Calculated properties

- LaPtAl in Pnma, #62, Ir replacing Pt (IrPt), 1 in 8: DFT-r2SCAN length of lattice vector a 7.236 Å, unit-cell edge length b 4.548 Å, cell parameter along the c axis 7.905 Å, mean distance between the dopant and its 9 nearest neighbours 2.906 Å, per-atom volume change ΔV/V0 -0.422 %
- Sr3IrC3P2N in Pm, #6: DFT-r2SCAN length of lattice vector a 9.243 Å, unit-cell edge length b 5.655 Å, cell parameter along the c axis 9.314 Å, calculated density 4.341 g/cm³, mean nearest-neighbour distance 1.928 Å, conventional unit-cell parameter β 117.0 °
- Hf2Cu2SnSiP2 in P-4m2, #115: DFT-r2SCAN length of lattice vector a 3.677 Å, cell parameter along the c axis 9.478 Å, calculated density 8.977 g/cm³, mean nearest-neighbour distance 2.551 Å, mean interatomic distance between phosphorus and its 8 nearest neighbouring atoms 2.587 Å
- Ca3WN3 in P63/m, #176, C replacing N (CN), 1 in 12: DFT-r2SCAN length of lattice vector a 7.556 Å, cell parameter along the c axis 5.023 Å, avg. dopant–NN distance 1.894 Å, per-atom volume change ΔV/V0 0.310 %
- hexagonal diplatinum silicide: DFT-r2SCAN length of lattice vector a 6.475 Å, cell parameter along the c axis 3.611 Å [measured: a = 6.44, c = 3.573 Å (Fe2P type)]
- BaTiO3 (barium titanium oxide) in C2221, #20, S replacing O (SO) (site 3 of 5), 1 in 18: DFT-r2SCAN length of lattice vector a 5.852 Å, unit-cell edge length b 10.01 Å, cell parameter along the c axis 14.28 Å, mean distance between the dopant and its 2 nearest neighbours 2.469 Å, per-atom volume change ΔV/V0 4.689 %
- TlSnCl3 (thallium trichlorostannate) in R3c, #161, S replacing Cl (SCl), 1 in 18: DFT-PBEsol length of lattice vector a 7.566 Å, cell parameter along the c axis 18.74 Å, avg. dopant–NN distance 2.554 Å, per-atom volume change ΔV/V0 -1.085 %
- Cu2MnGaSe4 in I-42m, #121: DFT-r2SCAN length of lattice vector a 5.625 Å, cell parameter along the c axis 11.17 Å
- InAl3AsSb3 in Pm, #6, Ga replacing Al (GaAl) (next to 1 As and 3 Sb), 1 in 12: DFT-r2SCAN length of lattice vector a 7.520 Å, unit-cell edge length b 4.339 Å, cell parameter along the c axis 7.545 Å, mean distance between the dopant and its 4 nearest neighbours 2.640 Å, per-atom volume change ΔV/V0 -0.074 %
- WMo4S8Se2 in Cm, #8, Sc replacing Mo (ScMo) (site 3 of 4), 1 in 12: r²SCAN+D3(BJ) length of lattice vector a 5.583 Å, unit-cell edge length b 3.223 Å, cell parameter along the c axis 30.94 Å, mean distance between the dopant and its 6 nearest neighbours 2.550 Å, per-atom volume change ΔV/V0 0.908 %
- Pt8Ga in I4/mmm: DFT-r2SCAN length of lattice vector a 8.309 Å, cell parameter along the c axis 3.942 Å, calculated density 19.90 g/cm³, mean nearest-neighbour distance 2.728 Å, smallest interatomic separation 2.714 Å
- BaInP in Pnma, #62, Se replacing P (SeP), 1 in 8: DFT-r2SCAN length of lattice vector a 7.826 Å, unit-cell edge length b 4.995 Å, cell parameter along the c axis 9.487 Å, mean distance between the dopant and its 2 nearest neighbours 2.935 Å, per-atom volume change ΔV/V0 1.461 %
- SrRh2Sn2 in Cmme, #67: DFT-r2SCAN length of lattice vector a 6.428 Å, unit-cell edge length b 6.437 Å, cell parameter along the c axis 10.71 Å
- Cd2Hg3Te5 in Cm, #8: DFT-r2SCAN length of lattice vector a 8.035 Å, unit-cell edge length b 23.23 Å, cell parameter along the c axis 4.654 Å
- ErH3O3 in P63/m: DFT-PBEsol (remark: not the ground state) length of lattice vector a 6.202 Å, cell parameter along the c axis 3.479 Å, calculated density 6.255 g/cm³, mean nearest-neighbour distance 1.176 Å, smallest interatomic separation 0.976 Å [measured: a = 6.225, c = 3.51 Å (hexagonal), density 6.15 g/cm³ (single crystal, X-ray)]
- Ca3Ag2Ge4 in C2/m: DFT-r2SCAN (remark: doubtful: the k-mesh, or the interpolation on it, may be too coarse) length of lattice vector a 11.20 Å, unit-cell edge length b 4.304 Å, cell parameter along the c axis 8.588 Å